Q: What does PET-OMat-S (machine-learned potential) give for the (110) surface of Heusler MnRh2Al (6.3 Å thick film)?
A: The surface energy is 1.95 J/m².

Q: What does optB86b-vdW give for the (110) surface of zinc telluride ZnTe (8.6 Å thick film) (remark: doubtful: it includes the strain energy of another functional's geometry)?
A: The surface energy is 0.41 J/m².
Experimentally, it has a surface energy of 0.56 J/m² ((110) face, fracture energy, fracture experiments).

Q: What does GGA-PBEsol give for the (001) surface of HfS2 (Fd-3m) (12.8 Å film)?
A: The surface energy is 0.62 J/m².

Task: estimate the PET-OMat-S (machine-learned potential) result for the (001) surface of Co-Ag-Cu compound Co2Ag2Cu (C2/m) (11.0 Å thick film).
Answer: surface energy 1.16 J/m²

Q: What does r2SCAN meta-GGA give for the (100) surface of Ag3AsSe4 (Pmn21) (8.0 Å film)?
A: The surface energy is 0.24 J/m².

Q: What does PET-MAD-S 1.6 (machine-learned potential) give for the (001) surface of Pd8AuIn2 (C2/m) (12.1 Å film)?
A: The surface energy is 1.49 J/m².

Q: What does r2SCAN meta-GGA give for the (10-10) surface of rhodium gallium germanide Rh2Ga2Ge (P-3m1) (7.2 Å thick film)?
A: The surface energy is 1.47 J/m².

Q: What does r2SCAN+SOC give for the (100) surface of HfZrZn4 (Immm) (6.4 Å film)?
A: The surface energy is 1.84 J/m².

Q: What does r2SCAN meta-GGA give for the (10-10) surface of SrSiV2O8 (P-3) (4.6 Å thick film)?
A: The surface energy is 0.89 J/m².

Q: What does HISS give for the (100) surface of Zn-In compound Zn2In3 (P4/mbm) (10.8 Å thick film) (remark: doubtful: it includes the strain energy of another functional's geometry)?
A: The surface energy is 0.54 J/m².

Task: estimate the DFT-LDA result for the (010) surface of Co-Ga compound CoGa2 (Cmcm) (12.6 Å thick film) (remark: doubtful: it includes the strain energy of another functional's geometry).
Answer: surface energy 1.54 J/m²

Task: estimate the HISS result for the (10-10) surface of MgCu2 (P63/mmc) (12.8 Å film) (remark: doubtful: it includes the strain energy of another functional's geometry).
Answer: surface energy 1.18 J/m²

Q: What does r2SCAN+D3(BJ)-ATM give for the (010) surface of TiBi2 (Fddd) (10.1 Å film)?
A: The surface energy is 0.93 J/m².

Q: What does r2SCAN+rVV10 give for the (001) surface of Ir-Ni compound IrNi2 (I4/mmm) (15.4 Å thick film) (remark: doubtful: it includes the strain energy of another functional's geometry)?
A: The surface energy is 2.70 J/m².

Q: What does GGA-PBEsol give for the (110) surface of iridium rhodium germanide IrRhGe4 (I41/amd) (8.3 Å thick film)?
A: The surface energy is 1.20 J/m².

Task: estimate the r2SCAN meta-GGA result for the (100) surface of Ti6CN3 (P21/m) (8.0 Å thick film).
Answer: surface energy 2.58 J/m²

Task: estimate the PET-OMat-S (machine-learned potential) result for the (110) surface of Hf-Pt-Cu-In compound HfPtCuIn (F-43m) (4.6 Å thick film).
Answer: surface energy 1.23 J/m²

Q: What does HSE06 hybrid DFT give for the (110) surface of strontium silver telluride SrAg2Te2 (C2/c) (9.7 Å thick film)?
A: The surface energy is 0.28 J/m².

Q: What does HSE06 hybrid DFT give for the (110) surface of indium selenide In3Se4 (C2/m) (11.4 Å thick film) (remark: doubtful: it includes the strain energy of another functional's geometry)?
A: The surface energy is 0.17 J/m².

Q: What does GGA-PBEsol give for the (10-11) surface of NiAu4Sn10 (R-3m) (7.9 Å film)?
A: The surface energy is 0.62 J/m².

Q: What does PET-OMAD-S (machine-learned potential) give for the (001) surface of cadmium arsenide CdAs2 (P41212) (15.5 Å thick film)?
A: The surface energy is 0.32 J/m².

Q: What does HSE06 hybrid DFT give for the (010) surface of Y2Rh2In (Immm) (5.8 Å film) (remark: doubtful: it includes the strain energy of another functional's geometry)?
A: The surface energy is 1.43 J/m².

Q: What does DFT-LDA give for the (010) surface of lead titanium oxide PbTiO3 (C2/m) (5.7 Å thick film) (remark: doubtful: it includes the strain energy of another functional's geometry)?
A: The surface energy is 0.85 J/m².

Task: estimate the HSE06 hybrid DFT result for the (100) surface of Mg-La-Pd-Zn compound MgLaPd2Zn (I-4m2) (6.0 Å thick film) (remark: doubtful: it includes the strain energy of another functional's geometry).
Answer: surface energy 1.05 J/m²